DFT results

[r2SCAN+D3(BJ)] hexagonal GaB5N6 (P-62m), -2.4% biaxial strain parallel to (11-20): strain normal to the (11-20) plane = 0.762 %